Relaxed structures from a DFT study of interstitial K in GaAl3P4 (P-43m)

They can include metastable forms and reference structures, such as a clean host or a free molecule. Learned potentials proposed many of the starting structures, and made any amorphous part.

A periodic cell (Al18Ga6KP24, charge +1), relaxed in r2SCAN with forces of up to 0.14 eV/Å left:
49
Lattice="-5.4726 -5.4726 5.4726 -5.4726 5.4726 5.4726 -5.4726 0 -10.9453" pbc="T T T"
P -6.855 -1.345 -9.557
P -6.863 1.384 -6.833
Al -8.374 -2.583 -5.608
Al -8.248 2.724 -5.477
Ga -5.498 0.054 -5.449
P -9.666 -4.118 -4.116
P -6.852 -1.289 -4.091
P -9.603 1.381 -4.094
Al -11.005 -2.75 -2.765
Al -10.982 2.736 -2.753
Al -2.719 0.041 -2.733
Al -8.21 0.054 -2.738
Al -5.468 2.724 -2.706
Al -5.334 -2.588 -2.573
P -9.495 -1.468 -1.467
P -12.355 1.361 -1.443
P -6.833 -4.118 -1.281
P -4.035 -1.256 -1.259
P -6.85 1.38 -1.348
P -9.674 4.018 -1.257
Ga -10.801 -0.16 -0.145
Al -8.198 -2.747 0.041
Ga -0.049 -0.006 -0.023
Al -8.172 2.736 0.048
Ga -5.497 0.053 0.055
P -9.583 -4.092 1.386
P -12.332 -1.453 1.382
P -6.859 -1.35 1.374
K -12.317 1.37 1.371
P -9.498 1.364 1.406
P -4.116 1.42 1.381
P -6.842 4.122 1.402
Al -5.506 -2.726 2.719
Al -2.744 0.052 2.715
Al -8.187 -0.006 2.785
Al -5.486 2.753 2.764
Al -13.838 -0.142 2.891
P -4.205 -1.254 4.026
P -6.85 -4.07 4.105
P -9.584 -1.363 4.113
P -6.864 1.404 4.131
P -4.126 4.112 4.117
Al -8.224 -2.718 5.469
Ga -10.928 -0.017 5.513
Ga -5.527 0.042 5.501
Al -8.205 2.747 5.521
P -6.869 -1.356 6.84
P -9.595 1.386 6.854
Al -8.258 -0.013 8.19

A periodic cell (Al18Ga6KP24, charge -1), relaxed in r2SCAN:
49
Lattice="-5.4726 -5.4726 5.4726 -5.4726 5.4726 5.4726 -5.4726 0 -10.9453" pbc="T T T"
P -6.829 1.332 -6.855
Al -8.207 -2.599 -5.476
Ga -5.453 0.012 -5.466
Al -8.207 2.567 -5.474
P -6.822 -1.33 -4.082
P -9.589 1.332 -4.093
P -4.072 1.345 -4.104
P -9.652 -3.945 -3.976
Al -2.725 -0.038 -2.751
Al -10.878 2.819 -2.828
Al -5.473 -2.726 -2.748
Al -8.2 0.012 -2.711
Al -11.01 -2.655 -2.65
Al -5.401 2.642 -2.649
P -12.236 1.527 -1.497
P -4.099 -1.378 -1.392
P -9.566 4.109 -1.355
P -6.806 -4.067 -1.333
P -9.547 -1.356 -1.342
P -6.831 1.324 -1.33
Al -8.205 -2.726 0.021
Ga -5.472 -0.081 -0.003
K -13.682 -0.021 -0.004
Ga -10.837 0.042 0.017
Ga -0.105 0.042 -0.025
Al -8.204 2.733 -0.022
P -1.394 -1.357 1.334
P -4.111 1.324 1.323
P -6.853 4.094 1.34
P -6.848 -1.375 1.392
P -9.54 1.394 1.398
P -12.224 -1.508 1.513
Al -5.543 2.642 2.642
Al -5.469 -2.726 2.74
Al -8.223 -0.039 2.748
Al -2.741 0.011 2.704
Al -13.66 0.041 2.873
P -4.188 3.963 3.947
P -6.876 -4.079 4.068
P -9.567 -1.381 4.133
P -4.118 -1.331 4.072
P -6.87 1.343 4.095
Al -8.209 2.744 5.446
Al -8.21 -2.739 5.49
Ga -10.946 -0.032 5.469
Ga -5.487 0.013 5.456
P -6.844 -1.361 6.819
P -9.609 1.403 6.797
Al -8.229 0.036 8.064

A periodic cell (Al18Ga6KP24, atomic moments summing to 0.2 μB), relaxed in r2SCAN with forces of up to 0.16 eV/Å left:
49
Lattice="-5.4726 -5.4726 5.4726 -5.4726 5.4726 5.4726 -5.4726 0 -10.9453" pbc="T T T"
P -6.83 1.327 -6.854
Al -8.208 -2.603 -5.475
Ga -5.454 0.01 -5.463
Al -8.208 2.582 -5.473
P -6.82 -1.333 -4.084
P -9.588 1.326 -4.094
P -9.665 -3.967 -3.988
Al -2.729 -0.033 -2.753
Al -10.871 2.823 -2.831
Al -5.471 -2.727 -2.744
Al -8.195 0.009 -2.715
Al -11.017 -2.65 -2.649
Al -5.395 2.64 -2.649
P -12.224 1.509 -1.489
P -4.1 -1.374 -1.392
P -9.57 4.108 -1.351
P -6.804 -4.069 -1.332
P -9.544 -1.36 -1.347
P -6.832 1.33 -1.332
Al -8.199 -2.729 0.022
Ga -5.472 -0.066 -0.001
K -13.68 -0.013 -0.005
Ga -10.83 0.034 0.022
Ga -0.113 0.034 -0.03
Al -8.201 2.731 -0.017
P -1.397 -1.361 1.337
P -4.109 1.329 1.326
P -6.852 4.095 1.341
P -9.544 -4.125 1.366
P -6.846 -1.375 1.389
P -9.537 1.395 1.403
P -12.217 -1.493 1.498
Al -5.547 2.639 2.643
Al -5.472 -2.728 2.738
Al -8.218 -0.035 2.748
Al -2.745 0.009 2.709
Al -13.66 0.033 2.869
P -4.197 3.978 3.968
P -6.88 -4.077 4.064
P -9.566 -1.378 4.13
P -4.121 -1.333 4.076
P -6.872 1.347 4.097
Al -8.216 2.741 5.443
Al -8.213 -2.741 5.484
Ga -10.946 -0.025 5.47
Ga -5.488 0.012 5.453
P -6.843 -1.363 6.815
P -9.612 1.404 6.798
Al -8.227 0.034 8.068

A periodic cell (Al36Ga12KP48, charge +1), relaxed in r2SCAN:
97
Lattice="5.4726 10.9453 5.4726 5.4726 5.4726 -10.9453 -5.4726 10.9453 -5.4726" pbc="T T T"
P 1.298 17.754 -15.063
Al 2.585 16.246 -13.533
P 4.085 12.303 -12.322
P 4.101 23.252 -12.313
P 1.264 14.932 -12.212
P 4.111 17.758 -12.245
Ga 5.442 10.962 -10.936
Al 2.744 13.627 -10.91
Ga -0.036 16.409 -10.904
Ga 5.487 16.379 -10.907
Al 2.727 19.133 -10.917
Ga 5.444 21.909 -10.904
P 4.114 9.547 -9.603
P 1.365 12.275 -9.57
P -1.389 15.021 -9.57
P 4.095 15.019 -9.564
P 1.363 17.759 -9.563
P 4.099 20.503 -9.569
P 6.836 23.251 -9.556
Al 5.457 8.192 -8.206
Al 2.782 10.933 -8.25
Al 8.198 10.952 -8.2
Al 0.012 13.67 -8.23
Al 5.478 13.657 -8.213
Al 2.728 16.385 -8.199
Al 0 19.131 -8.207
Al 5.467 19.125 -8.212
Al 2.72 21.857 -8.204
Al 8.198 21.864 -8.205
Al 5.421 24.572 -8.21
P 1.483 9.444 -6.96
P 4.11 6.801 -6.852
P 6.856 9.542 -6.853
P -1.384 12.288 -6.931
P 4.118 12.287 -6.853
P 6.844 15.02 -6.852
P 6.834 20.493 -6.852
P 1.362 15.019 -6.828
P 4.1 17.758 -6.85
P 1.36 20.494 -6.839
P 4.074 23.221 -6.833
Ga 0.17 10.758 -5.643
Al -2.888 13.809 -5.625
Al 2.779 8.15 -5.464
Ga 5.49 10.917 -5.484
Al 2.773 13.667 -5.487
Al 8.197 13.656 -5.473
Ga 0.01 16.431 -5.486
Ga 5.48 16.39 -5.492
Ga 10.906 16.376 -5.494
Al 2.74 19.129 -5.487
Al 8.207 19.131 -5.491
Ga 5.473 21.864 -5.484
P 1.367 6.829 -4.12
P -1.371 9.474 -4.105
P 4.123 9.547 -4.119
K -1.354 12.284 -4.118
P 1.458 12.292 -4.094
P 6.842 12.286 -4.106
P 4.116 15.035 -4.11
P 9.561 15.017 -4.104
P -1.369 15.1 -4.109
P 6.858 17.745 -4.133
P 1.377 17.779 -4.106
P 4.11 20.491 -4.124
Al 2.745 5.482 -2.767
Al 2.773 16.429 -2.76
Al 5.471 19.092 -2.795
Al 2.719 21.845 -2.779
Al 0.016 8.165 -2.722
Al 2.779 10.901 -2.725
Al 5.472 13.653 -2.746
Al 8.201 16.383 -2.738
Al -0.001 19.136 -2.74
Al 0.151 13.814 -2.586
P 1.268 4.178 -1.468
P 4.095 6.831 -1.379
P 1.367 9.565 -1.373
P 4.11 12.297 -1.365
P 6.832 15.021 -1.377
P 4.12 17.779 -1.379
P 1.367 20.501 -1.373
P 1.462 15.135 -1.271
Al 2.733 8.193 -0.008
Ga 5.468 10.917 -0.001
Al 2.766 13.648 0.029
Al 8.194 13.66 -0.005
Ga 5.478 16.397 -0.013
Al 2.718 19.107 -0.017
P 1.367 6.83 1.359
P 4.102 9.548 1.361
P 1.38 12.295 1.377
P 6.831 12.293 1.357
P 4.104 15.047 1.365
Al 2.737 10.909 2.729
Al 5.439 13.643 2.7
P 4.09 12.292 4.085

A periodic cell (Al18Ga6KP24, charge +1), relaxed in HSE06:
49
Lattice="-5.4726 -5.4726 5.4726 -5.4726 5.4726 5.4726 -5.4726 0 -10.9453" pbc="T T T"
P -6.852 -1.345 -9.556
P -6.865 1.385 -6.835
Al -8.38 -2.581 -5.616
Al -8.242 2.729 -5.473
Ga -5.504 0.055 -5.445
P -9.652 -4.116 -4.112
P -6.854 -1.302 -4.092
P -9.599 1.382 -4.093
Al -11.005 -2.753 -2.769
Al -10.985 2.73 -2.752
Al -2.715 0.045 -2.736
Al -8.203 0.055 -2.742
Al -5.471 2.728 -2.708
Al -5.329 -2.582 -2.568
P -9.484 -1.479 -1.478
P -12.351 1.36 -1.429
P -6.834 -4.116 -1.296
P -4.024 -1.249 -1.255
P -6.849 1.383 -1.348
P -9.684 4.009 -1.248
Ga -10.797 -0.17 -0.151
Al -8.192 -2.752 0.041
Ga -0.042 -0.003 -0.02
Ga -5.496 0.055 0.058
Al -8.177 2.73 0.052
P -9.584 -4.09 1.386
P -12.332 -1.439 1.385
P -6.862 -1.348 1.377
K -12.318 1.37 1.371
P -9.515 1.361 1.402
P -4.117 1.424 1.385
P -6.844 4.118 1.402
Al -5.509 -2.73 2.714
Al -2.743 0.053 2.711
Al -8.195 -0.003 2.781
Al -5.485 2.756 2.768
Al -13.844 -0.149 2.897
P -4.214 -1.249 4.017
P -6.848 -4.07 4.108
P -9.589 -1.359 4.113
P -6.868 1.404 4.126
P -4.119 4.113 4.119
Al -8.227 -2.717 5.468
Ga -10.934 -0.012 5.513
Ga -5.529 0.047 5.502
Al -8.202 2.745 5.524
P -6.87 -1.358 6.838
P -9.591 1.383 6.856
Al -8.251 -0.011 8.194

A periodic cell (Al18Ga6KP24, net moment 1 μB), relaxed in HSE06:
49
Lattice="-5.4726 -5.4726 5.4726 -5.4726 5.4726 5.4726 -5.4726 0 -10.9453" pbc="T T T"
P -6.861 1.385 -6.833
Al -8.371 -2.578 -5.611
Al -8.25 2.73 -5.481
Ga -5.502 0.035 -5.448
P -9.655 -4.112 -4.108
P -6.857 -1.3 -4.089
P -9.596 1.383 -4.089
Al -11.01 -2.743 -2.772
Al -10.989 2.741 -2.757
Al -8.206 0.04 -2.738
Al -2.724 0.048 -2.739
Al -5.461 2.729 -2.702
Al -5.335 -2.579 -2.575
P -9.487 -1.481 -1.475
P -12.344 1.361 -1.432
P -6.852 1.385 -1.351
P -6.84 -4.113 -1.293
P -4.031 -1.25 -1.26
P -9.679 4.008 -1.253
Ga -10.806 -0.201 -0.141
Al -8.189 -2.74 0.047
Ga -0.04 0.004 -0.017
Ga -5.498 0.061 0.054
Al -8.172 2.741 0.054
P -9.585 -4.091 1.38
P -12.333 -1.457 1.387
P -6.856 -1.345 1.381
P -1.385 -1.342 1.386
K -12.318 1.357 1.371
P -9.512 1.363 1.396
P -4.116 1.425 1.387
P -6.841 4.123 1.405
Al -5.504 -2.734 2.719
Al -2.739 0.056 2.719
Al -8.201 0.003 2.775
Al -5.486 2.748 2.768
Al -13.835 -0.167 2.888
P -4.207 -1.25 4.024
P -6.85 -4.07 4.104
P -9.583 -1.358 4.114
P -6.872 1.406 4.127
P -4.122 4.116 4.114
Al -8.226 -2.726 5.467
Ga -10.935 -0.003 5.508
Ga -5.524 0.053 5.502
Al -8.208 2.741 5.521
P -6.874 -1.353 6.835
P -9.59 1.385 6.858
Al -8.245 -0.004 8.2

A periodic cell (Al18Ga6KP24, charge -1), relaxed in HSE06:
49
Lattice="-5.4726 -5.4726 5.4726 -5.4726 5.4726 5.4726 -5.4726 0 -10.9453" pbc="T T T"
P -6.83 1.327 -6.854
Al -8.208 -2.616 -5.475
Ga -5.451 0.016 -5.46
Al -8.208 2.566 -5.474
P -6.826 -1.333 -4.087
P -9.589 1.327 -4.093
P -9.66 -3.961 -3.982
Al -2.727 -0.04 -2.751
Al -10.876 2.812 -2.826
Al -11.013 -2.661 -2.651
Al -5.48 -2.726 -2.749
Al -8.196 0.015 -2.711
Al -5.404 2.645 -2.652
P -12.231 1.513 -1.491
P -4.1 -1.382 -1.394
P -9.569 4.115 -1.358
P -6.805 -4.067 -1.328
P -9.548 -1.354 -1.347
P -6.83 1.327 -1.328
Al -8.207 -2.723 0.019
Ga -5.473 -0.083 -0.002
K -13.681 -0.024 -0.004
Ga -10.825 0.045 0.024
Ga -0.117 0.046 -0.033
Al -8.206 2.738 -0.026
P -1.391 -1.355 1.338
P -4.11 1.327 1.32
P -6.856 4.09 1.342
P -9.541 -4.124 1.372
P -6.847 -1.381 1.395
P -9.533 1.4 1.404
P -12.223 -1.5 1.505
Al -5.539 2.645 2.645
Al -5.462 -2.726 2.743
Al -8.22 -0.042 2.748
Al -2.744 0.014 2.703
Al -13.655 0.043 2.87
P -4.19 3.97 3.959
P -6.883 -4.071 4.062
P -9.565 -1.384 4.131
P -4.113 -1.333 4.077
P -6.874 1.349 4.091
Ga -5.489 0.019 5.449
Al -8.207 2.747 5.448
Al -8.208 -2.734 5.493
Ga -10.946 -0.038 5.47
P -6.841 -1.356 6.821
P -9.609 1.404 6.793
Al -8.232 0.04 8.067

A periodic cell (Al18Ga6KP24, net moment 1 μB), relaxed in HSE06:
49
Lattice="-5.4726 -5.4726 5.4726 -5.4726 5.4726 5.4726 -5.4726 0 -10.9453" pbc="T T T"
P -6.831 1.325 -6.854
Al -8.208 -2.604 -5.476
Ga -5.452 0.009 -5.46
Al -8.208 2.578 -5.476
P -6.824 -1.334 -4.085
P -9.586 1.326 -4.096
P -9.668 -3.973 -3.991
Al -2.731 -0.032 -2.753
Al -10.872 2.817 -2.826
Al -11.016 -2.657 -2.653
Al -5.472 -2.726 -2.743
Al -8.195 0.01 -2.715
Al -5.397 2.644 -2.65
P -12.221 1.502 -1.486
P -9.543 -1.365 -1.353
P -4.101 -1.376 -1.39
P -9.569 4.109 -1.355
P -6.807 -4.067 -1.332
P -6.835 1.335 -1.334
Al -8.201 -2.73 0.024
Ga -5.472 -0.059 -0.003
K -13.679 -0.016 -0.005
Ga -10.81 0.032 0.024
Ga -0.132 0.032 -0.033
Al -8.202 2.734 -0.017
P -1.397 -1.364 1.346
P -4.109 1.336 1.328
P -6.854 4.094 1.341
P -9.545 -4.123 1.37
P -6.844 -1.375 1.386
P -9.532 1.399 1.407
P -12.217 -1.493 1.497
Al -5.547 2.644 2.645
Al -5.471 -2.726 2.736
Al -8.214 -0.033 2.749
Al -2.748 0.01 2.709
Al -13.658 0.034 2.873
P -4.198 3.978 3.969
P -6.883 -4.072 4.058
P -9.564 -1.38 4.128
P -4.118 -1.335 4.077
P -6.871 1.35 4.097
Al -8.214 2.743 5.444
Al -8.213 -2.739 5.484
Ga -10.945 -0.024 5.469
Ga -5.489 0.011 5.452
P -6.844 -1.363 6.819
P -9.609 1.405 6.797
Al -8.228 0.034 8.065

A periodic cell (Al18Ga6KP24, charge +1), relaxed in DD-RSH-CAM:
49
Lattice="-5.4726 -5.4726 5.4726 -5.4726 5.4726 5.4726 -5.4726 0 -10.9453" pbc="T T T"
P -6.855 -1.348 -9.553
P -6.869 1.388 -6.837
Al -8.379 -2.581 -5.614
Al -8.242 2.729 -5.472
Ga -5.504 0.055 -5.446
P -9.65 -4.113 -4.109
P -6.857 -1.305 -4.088
P -9.596 1.385 -4.09
Al -11.006 -2.753 -2.769
Al -10.986 2.729 -2.752
Al -2.715 0.046 -2.737
Al -8.203 0.055 -2.742
Al -5.472 2.729 -2.709
Al -5.33 -2.582 -2.569
P -9.479 -1.483 -1.483
P -12.353 1.362 -1.43
P -6.852 1.387 -1.351
P -6.837 -4.113 -1.298
P -4.02 -1.252 -1.257
P -9.681 4.004 -1.251
Ga -10.795 -0.171 -0.153
Al -8.192 -2.752 0.042
Ga -0.042 -0.004 -0.02
Ga -5.497 0.054 0.057
Al -8.177 2.729 0.053
P -9.582 -4.086 1.39
P -12.334 -1.44 1.387
P -6.865 -1.351 1.38
K -12.316 1.368 1.37
P -9.514 1.363 1.405
P -4.114 1.427 1.387
P -6.847 4.115 1.405
Al -5.51 -2.73 2.713
Al -2.743 0.054 2.71
Al -8.196 -0.002 2.781
Al -5.485 2.756 2.768
Al -13.843 -0.148 2.897
P -4.211 -1.252 4.013
P -6.851 -4.067 4.105
P -9.586 -1.362 4.109
P -6.87 1.407 4.123
P -4.116 4.11 4.116
Al -8.227 -2.717 5.467
Ga -10.934 -0.012 5.512
Ga -5.529 0.046 5.502
Al -8.202 2.744 5.525
P -6.874 -1.36 6.841
P -9.588 1.386 6.859
Al -8.251 -0.011 8.194

A periodic cell (Al18Ga6KP24, net moment 1 μB), relaxed in DD-RSH-CAM:
49
Lattice="-5.4726 -5.4726 5.4726 -5.4726 5.4726 5.4726 -5.4726 0 -10.9453" pbc="T T T"
P -6.864 1.389 -6.835
Al -8.371 -2.578 -5.609
Al -8.249 2.732 -5.479
Ga -5.502 0.036 -5.448
P -9.653 -4.109 -4.104
P -6.859 -1.303 -4.086
P -9.593 1.387 -4.086
Al -11.011 -2.742 -2.772
Al -10.989 2.74 -2.757
Al -8.205 0.041 -2.739
Al -2.724 0.048 -2.74
Al -5.463 2.732 -2.704
Al -5.337 -2.578 -2.575
P -9.48 -1.486 -1.481
P -12.345 1.365 -1.43
P -6.854 1.389 -1.354
P -6.844 -4.11 -1.295
P -4.027 -1.253 -1.262
P -9.678 4.004 -1.255
Ga -10.803 -0.203 -0.144
Al -8.189 -2.74 0.048
Ga -0.038 0.004 -0.017
Ga -5.5 0.06 0.052
Al -8.172 2.74 0.055
P -9.584 -4.087 1.383
P -12.336 -1.454 1.389
P -6.859 -1.348 1.385
P -1.388 -1.345 1.388
K -12.316 1.355 1.369
P -9.514 1.367 1.397
P -4.114 1.425 1.389
P -6.843 4.12 1.408
Al -5.504 -2.735 2.719
Al -2.739 0.057 2.719
Al -8.203 0.005 2.773
Al -5.486 2.747 2.768
Al -13.836 -0.166 2.889
P -4.205 -1.252 4.02
P -6.852 -4.068 4.103
P -9.581 -1.36 4.112
P -6.874 1.406 4.124
P -4.119 4.114 4.112
Al -8.227 -2.727 5.466
Ga -10.936 -0.004 5.507
Ga -5.523 0.053 5.504
Al -8.207 2.739 5.521
P -6.878 -1.355 6.836
P -9.588 1.386 6.861
Al -8.243 -0.003 8.202

A periodic cell (Al18Ga6KP24, charge -1), relaxed in DD-RSH-CAM:
49
Lattice="-5.4726 -5.4726 5.4726 -5.4726 5.4726 5.4726 -5.4726 0 -10.9453" pbc="T T T"
P -6.834 1.329 -6.857
Al -8.208 -2.621 -5.475
Ga -5.451 0.016 -5.461
Al -8.208 2.567 -5.474
P -6.829 -1.337 -4.085
P -9.586 1.329 -4.089
P -9.662 -3.965 -3.984
Al -2.727 -0.04 -2.751
Al -10.876 2.81 -2.825
Al -11.013 -2.664 -2.653
Al -5.479 -2.725 -2.749
Al -8.194 0.015 -2.711
Al -5.403 2.646 -2.653
P -12.229 1.51 -1.49
P -9.545 -1.359 -1.352
P -4.097 -1.383 -1.397
P -9.566 4.112 -1.361
P -6.808 -4.063 -1.332
P -6.834 1.332 -1.332
Al -8.207 -2.723 0.02
Ga -5.473 -0.081 -0.002
K -13.681 -0.026 -0.005
Ga -10.82 0.044 0.024
Ga -0.121 0.045 -0.034
Al -8.206 2.739 -0.025
P -1.395 -1.36 1.342
P -4.107 1.332 1.324
P -6.859 4.089 1.345
P -9.539 -4.122 1.374
P -6.85 -1.382 1.397
P -9.529 1.404 1.407
P -12.22 -1.5 1.503
Al -5.54 2.646 2.645
Al -5.463 -2.725 2.742
Al -8.22 -0.042 2.749
Al -2.746 0.014 2.703
Al -13.655 0.043 2.867
P -4.193 3.97 3.961
P -6.886 -4.068 4.058
P -9.563 -1.385 4.128
P -4.11 -1.337 4.076
P -6.876 1.351 4.089
Ga -5.489 0.018 5.45
Al -8.208 2.747 5.447
Al -8.208 -2.733 5.492
Ga -10.946 -0.035 5.47
P -6.844 -1.359 6.824
P -9.605 1.409 6.797
Al -8.232 0.041 8.07

A periodic cell (Al18Ga6KP24, net moment 1 μB), relaxed in DD-RSH-CAM:
49
Lattice="-5.4726 -5.4726 5.4726 -5.4726 5.4726 5.4726 -5.4726 0 -10.9453" pbc="T T T"
P -6.833 1.326 -6.857
Al -8.208 -2.608 -5.475
Ga -5.451 0.009 -5.46
Al -8.208 2.577 -5.475
P -6.827 -1.337 -4.084
P -9.583 1.327 -4.092
P -9.668 -3.976 -3.991
Al -2.731 -0.032 -2.754
Al -10.873 2.815 -2.825
Al -11.015 -2.659 -2.654
Al -5.472 -2.725 -2.743
Al -8.193 0.01 -2.714
Al -5.397 2.645 -2.652
P -12.221 1.5 -1.486
P -9.541 -1.369 -1.356
P -4.098 -1.378 -1.393
P -9.567 4.107 -1.358
P -6.809 -4.063 -1.334
P -6.836 1.339 -1.336
Al -8.201 -2.729 0.025
Ga -5.472 -0.059 -0.003
K -13.679 -0.018 -0.005
Ga -10.806 0.032 0.025
Ga -0.136 0.032 -0.035
Al -8.202 2.736 -0.017
P -1.4 -1.367 1.349
P -4.106 1.34 1.331
P -6.856 4.092 1.344
P -9.542 -4.12 1.372
P -6.847 -1.377 1.39
P -9.528 1.404 1.411
P -12.218 -1.493 1.496
Al -5.547 2.645 2.647
Al -5.47 -2.725 2.736
Al -8.214 -0.033 2.75
Al -2.749 0.01 2.708
Al -13.657 0.034 2.872
P -4.197 3.978 3.97
P -6.887 -4.068 4.054
P -9.562 -1.382 4.125
P -4.114 -1.338 4.076
P -6.874 1.353 4.094
Al -8.214 2.743 5.443
Al -8.213 -2.737 5.484
Ga -10.945 -0.024 5.469
Ga -5.489 0.011 5.452
P -6.846 -1.365 6.822
P -9.606 1.409 6.799
Al -8.229 0.035 8.065
